First-principles data

compound & space group & theory & remark & bulk modulus [GPa] \\
\hline
Nb6V & C2/m, #12 & PBEsol & - & 182 \\
ordered Sn0.375Si0.625 & P-43m, #215 & PBEsol & - & 68 \\
Ta2Nb3CN4 & P-6m2, #187 & PET-OMat-S (machine-learned potential) & - & 313 \\
Cs3SbF6 & R3 & PBEsol & - & 20 \\
PbSc2GeO6 & R3, #146 & MACE-MPA-0 (machine-learned potential) & - & 137 \\
Sc3CoIn2 & P4/mmm, #123 & PET-OMat-S (machine-learned potential) & - & 79 \\
ScAl5N6 & P31m & r2SCAN & - & 199 \\
Sr4SbBiO & I4mm, #107 & PBEsol & - & 40 \\
SrRuNiO6 & P312, #149 & PBEsol & - & 104 \\
Ga3AlP2Sb2 & R3m, #160 & LDA & - & 67 \\
Ca4ZnCdAs4 & Cm, #8 & SevenNet-0 (machine-learned potential) & - & 42 \\
Ni2PtCo & P4/mmm, #123 & PBEsol & - & 239 \\
NaKO & R3m, #160 & MACE-MPA-0 (machine-learned potential) & - & 29 \\
FrCsBr2Cl2 & P-1, #2 & r2SCAN & - & 9 \\
NbPdGe & P6_3/mmc, #194 & SevenNet-0 (machine-learned potential) & - & 180 \\
Sn6SiC & P3m1, #156 & optB88-vdW & - & 42 \\
VNiC & P-62m & PBEsol & - & 316 \\
antiperovskite Sc3BIn & Pm-3m & PBEsol & - & 83 \\
Zr2NbAuN & P4/mmm, #123 & PBEsol & - & 190 \\
WMoSi3C5 & R3m & PET-OMat-S (machine-learned potential) & - & 212 \\
W3VC4 & P-6m2 & PBEsol & - & 377 \\
In4PAsSb2 & R3m & PBEsol & - & 50 \\
Sr2Ca2Sb2S & I4/mmm & PET-OMat-S (machine-learned potential) & - & 37 \\
SrCu2P & I-4m2, #119 & PBEsol & - & 75 \\
Pb6GeSn5 & P3m1, #156 & PET-MAD-S 1.6 (machine-learned potential) & - & 37 \\
Na2YSbO4 & P2/m & vdW-DF2 & - & 76 \\
MgGeAsP & I2_12_12_1, #24 & PBEsol & - & 63 \\
MgLaMn2Al & I-4m2, #119 & HSE06 & doubtful: it relaxed to a cell whose proportions differ from the given one's by over 8% & 50 \\
NaHClBr & Cm, #8 & PET-OMAD-S (machine-learned potential) & - & 13 \\
Mg6NiPtPd4 & I4/mmm, #139 & MACE-MPA-0 (machine-learned potential) & doubtful: it relaxed to a cell whose proportions differ from the given one's by over 8% & 93 \\
ZrPtGe & F-43m & PET-OMat-S (machine-learned potential) & - & 142 \\
Gd3Cu2AgO6 & C2/m & MACE-MPA-0 (machine-learned potential) & - & 113 \\